| Crystal | System | Theory | Remark | Result |
|---|---|---|---|---|
| free-standing (101) slab of tetragonal (P42/nmc) HfO₂ with 2 cation layers | orientation given in the axes of a 3.6 × 3.6 × 5.2 Å cell, both faces clean | r2SCAN+rVV10 | not checked against measurements; the k-mesh can miss a band edge | electron affinity (from the bulk band edge, mean of both faces) 2.56 eV |
| reaction [YCl₂(H₂O)₆]⁺ ⇌ [YCl₂(OH)(H₂O)₄] + H₂O + H⁺ in aqueous solution | - | r2SCAN-D4/SMD//B3LYP-D4 with 12 explicit outer waters | the same calculation in ωB97M-V/SMD missed its lab check; the method's mean absolute error on like measurements is 2.6 log units; a species may have a lower form | pKa at 25 °C 5.5 |